Q: What does MS2 give for Al2InSb2As in P3m1?
A: The theoretical band gap is 0.7 eV.

Q: What does r²SCAN give for a sheet of molybdenum diselenide (biaxially strained in plane by +3%)?
A: The theoretical band gap is 0.0 eV.

Q: What does GGA-PBE give for Al4Ba in I4/mmm (-4.5% (100) biaxial strain)?
A: The volume is 22 Å³ per atom.

Task: estimate the LDA result for CoZn2O3 in Cm.
Answer: theoretical band gap 0.0 eV

Task: estimate the PET-OMat-S (machine-learned potential) result for Al2CuTi in Imm2.
Answer: shear modulus (Hill average) 50.51 GPa, Young's modulus (Hill average) 130.2 GPa, Poisson's ratio (Hill average) 0.289, longitudinal speed of sound in a polycrystal 6.124 km/s, transverse speed of sound in a polycrystal 3.338 km/s and elastic Debye temperature 448.0 K

Q: What does MACE-MPA-0 (machine-learned potential) give for ordered Ta1.5Nb1.5In in Pmm2?
A: The shear modulus (Hill average) is 48.17 GPa and the Young's modulus (Hill average) is 126.8 GPa.

Q: What does PET-OMAD-S (machine-learned potential) give for Ti3CN2 in P-3m1?
A: The volume is 9 Å³ per atom.

Q: What does optB88-vdW give for T′-phase lanthanum cuprate (sheared by +2.25% between the [100] and [001] axes)?
A: The energy relative to the unstrained cell is 1.006 meV/atom and the shear stress is 1.050 GPa.

Task: estimate the GGA-PBE result for GeSi2O6 in C222.
Answer: volume 15 Å³ per atom

Task: estimate the GLLB-SC result for gallium phosphide.
Answer: theoretical smallest direct gap 3.023 eV
When it is measured, the smallest direct gap is 2.74 eV (approximate).

Task: estimate the HSE03 result for scandium thiophosphate in I-4.
Answer: theoretical smallest direct gap 2.534 eV

Task: estimate the PET-OMat-S (machine-learned potential) result for KCuWN2 in P-4m2.
Answer: elastic constant C11 51.11 GPa, elastic constant C12 113.3 GPa, elastic constant C13 25.11 GPa, elastic constant C33 79.88 GPa and elastic constant C44 0.83 GPa

Task: estimate the WC result for LaYO3 in P3m1 (at 10 GPa).
Answer: theoretical smallest direct gap 4.318 eV

Task: estimate the GGA-PBEsol result for TaBiCa2O6 in Pmm2 (remark: doubtful).
Answer: hole mass (harmonic mean over directions) 1.099 m_e

Task: estimate the MACE-MPA-0 (machine-learned potential) result for beta-MgPd3 in Pm-3m.
Answer: shear modulus (Hill average) 34.77 GPa, Young's modulus (Hill average) 94.11 GPa, elastic constant C11 127.5 GPa, elastic constant C12 96.74 GPa, elastic constant C44 59.52 GPa and Poisson's ratio (Hill average) 0.353

Task: estimate the r²SCAN result for Al2Co in I4/mmm.
Answer: density of states within about 0.2 eV of the Fermi level 0.493 states/eV per atom and mean Fermi velocity 3.156 10⁵ m/s

Q: What does GGA-PBEsol give for a sheet of ZrAsBr (biaxially strained in plane by +1%)?
A: The lowest optical phonon at the zone centre (negative if imaginary) is 89.71 cm⁻¹.

Q: What does revPBE give for ScGaN2 in P-4m2 (+1.5% uniaxial strain along [100])?
A: The theoretical smallest direct gap is 2.482 eV.

Task: estimate the PET-MAD-S 1.6 (machine-learned potential) result for Al4GaScN6 in Cm.
Answer: shear modulus (Hill average) 99.10 GPa and Young's modulus (Hill average) 252.7 GPa

Q: What does GGA-PBE give for Ge5CSi10 in P1?
A: The theoretical band gap is 0.0 eV.

Q: What does AM05 give for ordered Cu3Sn0.5Si0.5 in Pmm2?
A: The volume is 13 Å³ per atom.

Task: estimate the SevenNet-0+D3(BJ) (machine-learned potential) result for Ga2InScO6 in Cm (+1% (001) biaxial strain).
Answer: volume 12 Å³ per atom

Q: What does SevenNet-0 (machine-learned potential) give for CuIrMoW in Pmm2?
A: The volume is 14 Å³ per atom.

Task: estimate the r²SCAN result for a sheet of GdYBr6.
Answer: net magnetic moment 0.9 μB per atom